We ran r²SCAN+rVV10 with HSE06 band edges on KDyS2(10-14) [R-3m]/BaTiO3(210) [P4mm], fit 4 (remark: 4f levels left out) and found that its valence band offset Ev(KDyS2) − Ev(BaTiO3) is 1.53 eV and its conduction band offset Ec(KDyS2) − Ec(BaTiO3) is 1.41 eV. When Au(111) on top of BaO-terminated BaZrO3(001) is calculated with r²SCAN+rVV10 with HSE06 band edges, the Ec − EF at the interface is 3.13 eV. We ran r²SCAN+rVV10 with HSE06 band edges on Ca4Sb2O(001) [I4/mmm]/NaI(100) [Fm-3m] and found that its valence band offset Ev(Ca4Sb2O) − Ev(NaI) is 2.47 eV and its conduction band offset Ec(Ca4Sb2O) − Ec(NaI) is -0.638 eV. When Fm-3m NdSb(100) on P63/mmc Hf(0001), fit 2 is calculated with r²SCAN+rVV10, the ideal work of separation is 2.13 J/m^2, the minimum atom–atom distance between film and substrate is 2.83 Å and the Φ(NdSb) − Φ(Hf) is -0.639 eV. We ran r²SCAN+rVV10 with HSE06 band edges on 1L-LaOBr/1L-GeI2 and found that its conduction band offset Ec(LaOBr) − Ec(GeI2) is 1.21 eV. We ran HSE06 + spin-orbit coupling on the In0.3125Al0.6875P–Al0.8125Ga0.1875As0.25P0.75 heterointerface, coherently strained to (110)-oriented Al0.75Ga0.25As and found that its conduction band offset Ec(Al0.8125Ga0.1875As0.25P0.75) − Ec(In0.3125Al0.6875P) is -0.0516 eV, its valence band offset Ev(In0.3125Al0.6875P) − Ev(Al0.8125Ga0.1875As0.25P0.75) is -0.134 eV, its theoretical energy gap of In0.3125Al0.6875P is 2.16 eV and its theoretical energy gap of Al0.8125Ga0.1875As0.25P0.75 is 1.98 eV. When monolayer WSi2N4 on Sc(0001) is calculated with r²SCAN+rVV10, the unrelaxed interfacial cleavage energy is 0.588 J/m^2, the interlayer spacing at the contact is 2.33 Å, the work function Φ of the contact is 3.61 eV and the E_vac(with sheet) − E_vac(without sheet) is -0.747 eV. When P4/nmm SrTiN2(001) on Pm-3m BaSnO3(100) is calculated with r²SCAN+rVV10 with HSE06 band edges, the valence band offset Ev(SrTiN2) − Ev(BaSnO3) is 1.80 eV and the conduction band offset Ec(SrTiN2) − Ec(BaSnO3) is 1.14 eV.